Within r²SCAN+D3(BJ), SnTiSSe3 (Cm) is found to have a V/N of 24 Å3/atom.
ScHg2RbTe4 (I222) was studied in GLLB-SC, where its calculated energy gap equals 2.4 eV.
RhRb3H6 (Fm-3m) (at 6 GPa) was studied in DFT-PBEsol, where its V/N equals 14 Å3/atom.
SnGe2 (P6222) was studied in DFT (LDA), where its heat of formation equals 0.2 eV/atom.
Within PBEsol+DMFT, Ni8N (Fm-3m) (+1.5% uniaxial strain along [001]) is found to have a calculated energy gap of 0.0 eV.
Be7HgS5Se3 (P3m1) was studied in SevenNet-0 (machine-learned potential), where its Voigt–Reuss–Hill shear modulus equals 34.81 GPa, its Hill Young's modulus E_H equals 89.36 GPa, its elastic stiffness coefficient c11 equals 111.3 GPa, its elastic stiffness coefficient c12 equals 45.17 GPa, its elastic stiffness coefficient c13 equals 39.87 GPa and its elastic stiffness coefficient c33 equals 150.2 GPa.
CsCl-type RhMn (spins 120° spiral) was studied in DFT (LDA), where its net magnetization equals 0.0 μB/atom.
Within DFT-r2SCAN, Ti6PtIn (Pm-3) (at 3 GPa) is found to have an electronic DOS in a window of about ±0.2 eV centered on the Fermi energy of 1.054 states/eV per atom.
AlLa2O2 (I4/mmm) was studied in MACE-MPA-0 (machine-learned potential), where its V/N equals 23 Å3/atom.
cubic VN (on the lattice of TiN) was studied in PBEsol+SOC, where its net magnetization equals 0.0 μB/atom.
Rh6CrY (P4/mmm) (on the lattice of YCrPt6) was studied in DFT-PBEsol, where its electronic DOS in a window of about ±0.2 eV centered on the Fermi energy equals 1.008 states/eV per atom, its degree of spin polarisation around E_F equals 5.91 % and its orbital magnetic moment of the most magnetic element equals 0.006 μB.
Within mBEEF, CuPt3Ge6 (R-3m) (+2% uniaxial strain along [0001]) is found to have an electronic DOS in a window of about ±0.2 eV centered on the Fermi energy of 0.339 states/eV per atom.
Y4GeBiSe2 (P2/m) was studied in PET-OMAD-S (machine-learned potential), where its V/N equals 25 Å3/atom.
Within HSE06+BSE, HfLu2MgO6 (R3) is found to have a 589 nm reflectivity of 11.89 % and a refractive index at a wavelength of 589 nm of 2.052.
Cd2HgS2Se (P3m1) was studied in DFT-r2SCAN, where its calculated min. direct gap equals 0.394 eV.
InB2NAsP (Pm) was studied in SevenNet-0 (machine-learned potential) (remark: without LO-TO splitting), where its highest Γ-point phonon frequency equals 836 cm-1.
CuCsF6 (R-3) was studied in DFT-HSE06, where its calculated min. direct gap equals 2.965 eV.
NbLu2LiO6 (P21/c) (-1.6% biaxial strain in the (010) plane) was studied in HISS+SOC, where its calculated energy gap equals 6.0 eV.
Within r²SCAN+SOC, Fr3RbCu4 (Pmmm) is found to have a heat of formation of 0.6 eV/atom.
Within DFT-PBEsol, AlNi6Mo5 (Immm) is found to have an electronic DOS in a window of about ±0.4 eV centered on the Fermi energy of 0.941 states/eV per atom.
CaLuSi2 (Amm2) was studied in DFT-HSE06, where its electronic DOS in a window of about ±0.2 eV centered on the Fermi energy equals 0.411 states/eV per atom, its avg. Fermi velocity v_F equals 5.018 10⁵ m/s, its Voigt–Reuss–Hill shear modulus equals 57.08 GPa, its Hill Young's modulus E_H equals 136.7 GPa, its ν (Hill average) equals 0.198 and its polycrystalline P-wave velocity equals 5.398 km s⁻¹.
Within DFT-PBEsol, Al2CuIr2MnZr2 (Fmm2) is found to have a V/N of 15 Å3/atom.
Within DFT (LDA), CS2 (Cmce) (at 1 GPa) is found to have a direction-averaged hole mass m_h (harmonic mean) of 0.812 m_e.
MgCdHgS3 (C222) was studied in PET-OMat-S (machine-learned potential), where its Voigt–Reuss–Hill shear modulus equals 17.99 GPa, its Hill Young's modulus E_H equals 48.44 GPa, its maximum zone-centre phonon frequency ω_max of the modelled cell equals 333.2 cm-1, its relative energy vs. Imm2 ordering equals 0.391 meV per atom, its ν (Hill average) equals 0.346 and its polycrystalline P-wave velocity equals 4.020 km s⁻¹.
Mg2BaP2O8 (P-3) (-1% biaxial strain in the (0001) plane) was studied in DFT-r2SCAN, where its E_strain equals 1.362 meV per atom and its ⟨σ_∥⟩ (tension positive) equals -1.193 GPa.
In3Sc4N7 (I4/mmm) (at 6 GPa) was studied in DFT (LDA), where its direction-averaged hole mass m_h (harmonic mean) equals 0.485 m_e.
Within DFT-r2SCAN, FeLa2O4 (I4/mmm) is found to have a V/N of 14 Å3/atom.
Within TASK, BiAs7O12 (P1) is found to have a calculated energy gap of 3.6 eV.
Within DFT-HSE06, SrCaS2O8 (R-3) (+1.6% uniaxial strain along [0001], other dimensions held) is found to have a nearest-neighbor distance averaged over all atoms of 1.659 Å, a shortest O–neighbor distance in the first coordination shell of 1.468 Å and a longest O–neighbour distance in the first coordination sphere of 1.468 Å.
Kr (Fm-3m) (at 6 GPa) was studied in Hartree-Fock, where its calculated energy gap equals 16.6 eV. In experiments on Kr (solid) at ambient pressure, the band gap is 11.6 eV (between occupied and unoccupied single-particle bands).
stannite CdCu2SiTe4 (-4.5% biaxial strain in the (100) plane) was studied in DFT-HSE06, where its calculated min. direct gap equals 1.137 eV.
Within DFT-HSE06, Ga2NiCo2RhFe2 (P-4m2) is found to have an electronic DOS in a window of about ±0.2 eV centered on the Fermi energy of 0.127 states/eV per atom, a degree of spin polarisation around E_F of 99.68 % and a largest local spin magnetic moment μ_spin of 3.462 μB.